Computed values

crystal; symmetry; case; functional; result
rock-salt MgO; -; Cr_Mg, charge: +1 e, spin state: S = 3/2, approximate point group: m-3m (O_h); r²SCAN on HSE06 geometries; "summed spin population Σρ(Cr) 2.80 electrons; summed spin population Σρ(Mg) 0.01 electrons; summed spin population Σρ(O) 0.18 electrons"
rutile TiO2; P42/mnm, No. 136; Cr_Ti, q = +1, S = 1/2, approximately C1 symmetry; PBEsol on HSE06 geometries; "summed spin population Σρ(Cr) 0.99 electrons; summed spin population Σρ(O) -0.05 electrons; summed spin population Σρ(Ti) 0.07 electrons"
monoclinic ZrO2; P21/c, No. 14; Cr_Zr, q = +1, S = 1/2, approximately C1 symmetry; PBEsol on HSE06 geometries; "summed spin population Σρ(Cr) 1.02 electrons; summed spin population Σρ(O) -0.04 electrons; summed spin population Σρ(Zr) 0.03 electrons"